SOGGA11 run on Al5 Ti1 (Amm2, no. 38) finished: DOS within ~0.2 eV of E_F = 0.605 states/eV per atom, Drude plasma energy ħω_p averaged over directions = 5.257 eV, ⟨ρλ⟩ (orientational average) = 11.13 10⁻¹⁶ Ω m²
WC run on Au1 Co1 Na2 O4 (Cm, no. 8), (100) biaxial strain, ε = +1.5% finished: maximum site-projected spin moment = 1.526 μ_B
DD-PBE0 run on CaAlTaO5 (C2/c) finished: calculated VBM–CBM gap = 6.57 eV
r2SCAN run on Al1 Rh5 (P4/mmm, no. 123) finished: mean atomic volume = 13.6 Å3/atom
HSE06 run on LiAg2SbS4 (I-4), +1% uniaxial strain along [110], other dimensions held finished: calculated E_g (direct) = 1.972 eV, E_strained − E_unstrained = 0.470 meV per atom, uniaxial stress (tension positive) = 0.646 GPa
PBEsol run on Al2 In3 N5 (Imm2, no. 44) finished: calculated E_g (direct) = 0.701 eV [experiment: Al0.40In0.60N (alloy, P63mc): optical gap 2.3 eV (film, 298 K, apparent gap, high residual carrier concentration, optical transmittance)]
HSE06 run on Ag1 Au1 Ba1 Ca1 (F-43m, no. 216) finished: second-order elastic constant C44 = 6.13 GPa, Poisson's ratio ν_H in the Hill approximation = 0.370, isotropic aggregate V_P = 2.527 km s⁻¹, polycrystalline transverse sound velocity = 1.149 km s⁻¹, Debye characteristic temperature from elastic data = 124.3 K
LDA run on Cd2 S3 Se2 Zn3 (R3m, no. 160) finished: formation energy per atom = -0.67 eV atom⁻¹
vdW-DF run on Cl6 Li1 Mo1 (R-3, no. 148) finished: minimum optical phonon frequency ω_min at the Γ point (imaginary modes negative) = 86.55 cm^-1
HSE12 run on Pd3 Zn1 (Pm-3m, no. 221) finished: mean atomic volume = 14.7 Å3/atom
r2SCAN run on Hg3 S1 Se2 Te1 Zn1 (Pm, no. 6) finished: formation energy per atom = -0.34 eV atom⁻¹
HSE06 run on Ba4SbCl5 (Immm) finished: calculated E_g (direct) = 1.944 eV, direction-averaged hole mass m_h (harmonic mean) = 0.681 m_0
r2SCAN+D3(BJ)-ATM run on K1 N3 (R-3m, no. 166) finished: minimum optical phonon frequency ω_min at the Γ point (imaginary modes negative) = 127.0 cm^-1, average electronic part of the relative permittivity = 2.164, direction-averaged n(0) = 1.471, extraordinary minus ordinary refractive index = 0.364 [experiment: K1 N3 (I4/mcm): electronic permittivity 2.3, size of the birefringence 0.14 (at 589 nm, approximate value)]
r2SCAN run on double perovskite Ba2CdTeO6 finished: formation energy per atom = -2.22 eV atom⁻¹
HISS+SOC run on Cs3 Rb5 Se4 (Pm, no. 6), fixed Cs3Rb5Te4 cell finished: calculated VBM–CBM gap = 2.48 eV
PET-OMat-S (machine-learned potential) run on F1 H1 O1 Zn1 (Pnma, no. 62), shear strain of +4.5% between the [100] and [010] directions finished: minimum optical phonon frequency ω_min at the Γ point (imaginary modes negative) = 55.83 cm^-1